DFT results

transition-state theory on HSE06-D3(BJ)//r²SCAN+rVV10 run on OH-terminated amorphous HfO2 (6.7 OH nm⁻²), reaction [C8H17S]* + Hf(NMe2)4 → NMe2* + [C8H17S]Hf(NMe2)3 (Hf(NMe2)4 = tetrakis(dimethylamido)hafnium) at a full inhibitor layer of 1-octanethiol (bound by OctSH + OH* → C8H17S* + H2O; 4.2 per nm²), 1.19 nm² periodic slab, gas held at 10 Pa (remark: not checked against measurements; a higher saddle may lie on the way; from a constrained structure, not a true saddle; one patch of a glass that a learned potential made; with estimated vibrations) finished: Ea(from adsorbed state, 250 °C) in the Arrhenius rate law = 2.82 eV, log10 of the forward rate constant from the adsorbed state (s⁻¹) at 250 °C = -19.7, log10 of the reaction probability per surface collision at 250 °C = -33.7
transition-state theory on rev-vdW-DF2//r²SCAN+rVV10 run on pristine (100) surface of TiN, reaction HfCl4 → HfCl3* + Cl* at a full inhibitor layer of ethanol (bound by EtOH → C2H5O* + ½ H2; 6.7 per nm²), less one molecule per cell,, 1.78 nm² periodic slab, gas held at 10 Pa (remark: not checked against measurements; from a constrained structure, not a true saddle; the rate leaves out the wait in a deeper state, so may be far too fast; the top may be a constrained point on the way into the layer; with estimated vibrations) finished: Ea(from adsorbed state, 250 °C) in the Arrhenius rate law = 0.31 eV, lg(k_rev/s⁻¹), T = 250 °C = -8.4, log10 of the reaction probability per surface collision at 250 °C = -4.1